## trigonal InGa2Al3N6 in P3m1, (10-10) in-plane biaxial strain of -0.8%
r²SCAN results
remark: without LO-TO splitting
highest-frequency Γ mode without LO–TO splitting: 850 cm-1

## orthorhombic Al4PAs2Sb in Pmm2, (001) in-plane biaxial strain of +2%
r²SCAN results
electron effective mass: 0.31 m_e

## GaAlAsBi in Pmm2, +1% uniaxial strain along [001]
GGA-PBE results
volume per atom: 28.3 Å³/atom

## Li2FeNiO4 in I-4m2, +1.6% biaxial strain in the (110) plane, other dimensions held
GGA-PBEsol results
spin polarization near E_F: -42.19 %
maximum local spin moment: 2.920 μ_B
elastic strain energy: 2.722 meV per atom
average in-plane normal stress (+ tensile, − compressive): 4.337 GPa

## monoclinic Mo4Se5Te3 in Pm, -1.5% (001) biaxial strain, out-of-plane dimension fixed
HSE results
calculated band gap E_g: 1.08 eV

## cubic CsPbBr3, (001) in-plane biaxial strain of +1.5%
AM05 results
electron effective mass: 0.22 m_e

## trigonal In3N2P in P3m1
GGA-PBEsol results
remark: doubtful
directionally averaged bare plasma frequency: 1.807 eV
Drude ħω_p (c-axis component): 1.291 eV
ρ × λ parallel to the c axis: 123.8 10⁻¹⁶ Ω m²

## tetragonal CsNa2CuSe2 in P4mm
PET-MAD-S 1.6+D3(BJ) (machine-learned potential) results
remark: without LO-TO splitting
highest-frequency Γ mode without LO–TO splitting: 263 cm-1

## rhombohedral TaCoGe2Si2 in R3m
MACE-MPA-0 (machine-learned potential) results
bulk modulus K: 143 GPa

## MoSe2, ultrathin sheet, biaxial in-plane strain ε = +1%
LAK results
calculated smallest valence-to-conduction band gap at the same k-point: 1.386 eV

## rhombohedral PbSnCSe in R3m, at 2 gigapascals
r²SCAN results
volume per atom: 26.1 Å³/atom

## CuAlCl4 in P2/m, +1.2% uniaxial strain along [100]
PBE+D4 results
elastic strain energy: 0.210 meV per atom
σ (uniaxial, tension positive): 0.282 GPa

## orthorhombic In2GaPAs2 in Imm2
vdW-DF-C09 results
lowest zone-centre optic mode frequency (negative when imaginary): 46.76 cm-1

## hexagonal K3Sb in P6_3/mmc
GGA-PBEsol results
lowest zone-centre optic mode frequency (negative when imaginary): 37.05 cm-1

## trigonal Hg3S2Se in P3m1
BLYP results
remark: doubtful: it includes the strain energy of another functional's geometry
ΔE_f: -0.37 eV per atom

## CoCu2Al2 in Imm2
GGA-PBEsol results
volume per atom: 12.3 Å³/atom

## Cr2P in I41/amd
GGA-PBE results
remark: doubtful
calculated band gap E_g: 0.00 eV

## orthorhombic Sr2OI2 in Ibam, (100) in-plane biaxial strain of +0.5%
HSE06@PBE results
calculated smallest valence-to-conduction band gap at the same k-point: 4.378 eV

## monoclinic Ge13Si3 in Cm, uniaxial strain ε = -0.5% along [010]
HSE06@PBE results
calculated smallest valence-to-conduction band gap at the same k-point: 0.737 eV

## HfZrTi2O8 in P422, -3% uniaxial strain along [110]
r²SCAN results
electron effective mass: 3.45 m_e

## rhombohedral Pd3Cu3Sn2 in R-3m, at 4 gigapascals
GGA-PBE results
volume per atom: 15.1 Å³/atom

## trigonal In2GaAs2Sb in P3m1, under +3.6% shear between [1-100] and [0001]
PET-OMAD-S (machine-learned potential) results
elastic strain energy: 2.260 meV per atom
τ: 0.707 GPa

## rhombohedral Zn2HfSnO6 in R3
SevenNet-l3i5 (machine-learned potential) results
lowest zone-centre optic mode frequency (negative when imaginary): 66.65 cm-1

## monoclinic Sc2TaNbO8 in P2, uniaxial strain ε = +2.4% along [100]
HSE results
calculated smallest valence-to-conduction band gap at the same k-point: 5.210 eV

## Sr2TiRuO6 in P4/mmm, +2.4% biaxial strain in the (001) plane, other dimensions held
r²SCAN results
remark: doubtful
total magnetic moment per atom: 0.20 Bohr magnetons per atom

## InGaCuO4 in R3m, +2% uniaxial strain along [0001]
SCAN results
calculated band gap E_g: 0.00 eV

## monoclinic TiNbO4 in P2_1
GGA-PBE results
total magnetic moment per atom: 0.13 Bohr magnetons per atom

## monoclinic Ti2TaNbN4 in P2/m, at 12 gigapascals
vdW-DF-cx results
density of states N(E) averaged over approximately E_F ± 0.2 eV: 0.400 states/eV per atom

## tetragonal Hg2SSe in P-4m2
r2SCAN+D3(BJ)-ATM results
remark: doubtful
modulus of rigidity (Hill average): 11.24 GPa
VRH Young's modulus: 31.60 GPa
C11: 79.13 GPa
C12: 38.03 GPa
C13: 51.74 GPa
C33: 65.28 GPa

## trigonal TaSi4C5 in P3m1
GGA-PBE results
density of states N(E) averaged over approximately E_F ± 0.2 eV: 0.276 states/eV per atom

## monoclinic HfPtS4 in P2/m
MS2 results
remark: doubtful: it includes the strain energy of another functional's geometry
ΔE_f: -0.92 eV per atom

## VPbPCl, sheet
GGA-PBE results
mean distance to the closest neighbouring atom: 2.481 angstrom
vertical distance between the top and bottom atoms: 5.737 angstrom
lattice parameter a: 3.260 angstrom
⟨d_NN⟩ (V site, 6-fold coordination): 2.410 angstrom